Computed values

monoclinic C2H11N9O8 (Cc, no. 9) by r2SCAN + spin-orbit coupling → SOC-induced valence-band spin splitting 0.00 meV, spin-splitting energy ΔE (CB) 0.00 meV
HfHTeCl (R3m) by r2SCAN + spin-orbit coupling → SOC-induced valence-band spin splitting 370 meV, spin-splitting energy ΔE (CB) 72 meV
triclinic Tc2SeS3 (P-1, no. 2) by r2SCAN + spin-orbit coupling → SOC-induced valence-band spin splitting 0.00 meV, spin-splitting coefficient α_VB 0.00 eV Å, spin-splitting energy ΔE (CB) 0.00 meV, spin-splitting strength α in the conduction band 0.00 eV Å
tetragonal AuRbBr2Cl (I4/mmm, no. 139) by r2SCAN + spin-orbit coupling → SOC-induced valence-band spin splitting 0.00 meV, spin-splitting coefficient α_VB 0.00 eV Å, spin-splitting energy ΔE (CB) 0.00 meV, spin-splitting strength α in the conduction band 0.00 eV Å